Simulation summary

Q: What does r2SCAN give for GeRuS (space group Pmn2_1) (at 300 K)?
A: The median heat-carrier MFP is 71 nm, the v_median of heat-carrying phonons is 3.2 km/s and the τ_median of heat-conducting phonons is 20 ps.

Task: estimate the r2SCAN+rVV10 result for CrP2S6 (space group R3) (at 600 K).
Answer: median heat-carrier MFP 26 nm, v_median of heat-carrying phonons 2.9 km/s and τ_median of heat-conducting phonons 7.7 ps

Q: What does r2SCAN give for Cr2Sr5N6 (space group C2/c) (at 600 K)?
A: The median heat-carrier MFP is 1.8 nm, the v_median of heat-carrying phonons is 1.7 km/s and the τ_median of heat-conducting phonons is 1.3 ps.

Q: What does r2SCAN give for RbNd2CuS4 (space group Cmcm) (at 300 K)?
A: The median heat-carrier MFP is 36 nm, the v_median of heat-carrying phonons is 2.2 km/s and the τ_median of heat-conducting phonons is 14 ps.

Task: estimate the r2SCAN+rVV10 result for PtSe2 (space group R-3m) (at 600 K).
Answer: median heat-carrier MFP 92 nm, v_median of heat-carrying phonons 2.5 km/s and τ_median of heat-conducting phonons 25 ps

Q: What does r2SCAN+U give for CoNa3O3 (space group P-1) (at 300 K)?
A: The median heat-carrier MFP is 15 nm, the v_median of heat-carrying phonons is 2.9 km/s and the τ_median of heat-conducting phonons is 4.5 ps.

Q: What does r2SCAN give for Al2CuAgS4 (space group I-42m) (at 300 K)?
A: The median heat-carrier MFP is 18 nm, the v_median of heat-carrying phonons is 2.7 km/s and the τ_median of heat-conducting phonons is 6.5 ps.

Q: What does r2SCAN+U give for Mn4SrO8 (space group C2/m) (at 600 K)?
A: The median heat-carrier MFP is 7.3 nm, the v_median of heat-carrying phonons is 3.9 km/s and the τ_median of heat-conducting phonons is 1.9 ps.

Q: What does r2SCAN+U give for epsilon-Fe2O3 (at 600 K)?
A: The median heat-carrier MFP is 11 nm, the v_median of heat-carrying phonons is 3.2 km/s and the τ_median of heat-conducting phonons is 3.5 ps.

Task: estimate the r2SCAN+rVV10 result for CaSr2Se3 (space group Immm) (at 600 K).
Answer: median heat-carrier MFP 16 nm, v_median of heat-carrying phonons 2.2 km/s and τ_median of heat-conducting phonons 7.1 ps

Task: estimate the r2SCAN result for ZnCdMg6O8 (space group P4/mmm) (at 300 K).
Answer: median heat-carrier MFP 64 nm, v_median of heat-carrying phonons 4.5 km/s and τ_median of heat-conducting phonons 16 ps

Task: estimate the r2SCAN result for ScTiSbO6 (space group P-31c) (at 600 K).
Answer: median heat-carrier MFP 19 nm, v_median of heat-carrying phonons 3.7 km/s and τ_median of heat-conducting phonons 4.3 ps